1. α-cristobalite SiO2(101) with 4.9 single silanols per nm², Br atom (bonded to Ga; accepting an H bond from O; one of 3 alike) of intact adsorbed GaBr3, coverage 0.61 per nm²: r²SCAN ΔSCF on r²SCAN+rVV10 geometries (remark: its lab check passed, but had no case like this) Br 3d5/2 BE (vs. E_vac of the adsorbate-free surface, one-point calibration to experiment) 75.19 eV
2. β-Si3N4(10-10) slab terminated by 4.5 NH2 and 4.5 NH per square nanometer of surface, Br atom (no bond to the surface; accepting 3 H bonds from N) of reacted HBr (split into Br (with no bond to the surface) and H (on N)), coverage = 0.76/nm2: PBEsol ΔSCF on r²SCAN+rVV10 geometries (remark: its lab check passed, but had no case like this; other products may be lower) Br 3d5/2 BE (vs. E_vac of the adsorbate-free surface, one-point calibration to experiment) 72.04 eV
3. Si(100)-(2×1) with the dangling bond of every dimer atom saturated by one Br, surface Br atom (bonded to In of the adsorbate; 3.0 Å above the adsorbate-free surface's top heavy atom) beside reacted InMe3 (split into C2H6BrIn (with Br from the slab, with no bond to the surface) and CH3 (on Si)), coverage = 0.85/nm2: r²SCAN ΔSCF on r²SCAN+rVV10 geometries (remark: its lab check passed, but had no case like this; other products may be lower) Br 3d5/2 BE (vs. E_vac of the adsorbate-free surface, one-point calibration to experiment) 73.37 eV